Computed values

Task: estimate the PBE result for a thin film exposing the (010) face of PtAuSn8 (thickness t ≈ 12 Å (ordered-cell indices), Ga substitution at the outermost Sn sites).
Answer: work function φ 3.87 eV

Q: What does PBEsol give for the ordered NiGe0.5Si0.5(001) surface in P2_1, #4 (slab thickness = 4.6 Å)?
A: The work function φ is 4.65 eV.

Task: estimate the PBEsol result for the (110) surface of Ru2Co3Si5 in P4/mmm (4.1 Å film).
Answer: work function φ 5.10 eV

Task: estimate the PBEsol result for the Si-II(001) surface (slab thickness = 12.4 Å).
Answer: work function φ 4.59 eV
Measurements on Si (Fd-3m) find a work function of 4.85 eV (single crystal, (001) face, 2x1 reconstructed clean surface).

Task: estimate the LDA result for the Th2S3-type Ti2O3(001) surface in Pnma, #62 (slab thickness = 16.4 Å) (remark: doubtful).
Answer: work function φ 3.85 eV
In experiments on Ti2O3 (R-3c), the work function is 3.9 eV (single crystal, (10-12) face, UHV cleaved).

Q: What does PBEsol give for the Ti2SO(010) surface in Imm2, #44 (slab thickness = 6.1 Å)?
A: The work function φ is 3.55 eV.

Task: estimate the r²SCAN+rVV10 result for the LaPd2Sb2(100) surface in P4/nmm, #129 (slab thickness = 4.7 Å).
Answer: work function φ 4.40 eV

Q: What does LDA give for the δ′-NbN(10-10) surface in P6_3/mmc, #194 (slab thickness = 5.1 Å)?
A: The work function φ is 3.82 eV.
In the lab, NbN (phase not stated) shows a work function of 3.92 eV.

Q: What does LDA give for a (001) film of Al (about 10 Å thick)?
A: The work function φ is 4.42 eV.

Q: What does RPBE give for the fluorite-type NiSi2(111) surface (slab thickness = 9.3 Å)?
A: The work function φ is 4.34 eV.
In the lab, NiSi2 (Fm-3m) shows a work function of 5.03 eV.

Task: estimate the r2SCAN result for the Ag2CuAl(010) surface in Cm, #8 (slab thickness = 7.4 Å).
Answer: work function φ 4.30 eV

Task: estimate the PBE result for the (100) surface of CoPdSi2 in P21 (4.6 Å film).
Answer: work function φ 4.72 eV

Task: estimate the PBE result for the TiPtGe2(010) surface in Pmc2_1, #26 (slab thickness = 19.4 Å).
Answer: work function φ 4.81 eV

Task: estimate the r2SCAN result for the alpha-Ti(0001) surface in P6_3/mmc, #194 (slab thickness = 9.2 Å).
Answer: work function φ 4.56 eV
When it is measured, the work function is 4.45 eV (hcp, (0001) face).

Task: estimate the PBE result for the (010) surface of Si3GeC2 in Cc (15.2 Å film).
Answer: work function φ 4.85 eV

Task: estimate the LDA result for the orthorhombic NiGe(100) surface (slab thickness = 10.6 Å).
Answer: work function φ 4.87 eV